DFT results

We ran GW (G0W0 from PBEsol) on rhombohedral Rb2HfI6 (space group R-3) and found that its calculated bandgap is 3.87 eV.

We ran SOGGA on SrRh3Sn2 (space group P6mm) and found that its calculated bandgap is 0.00 eV.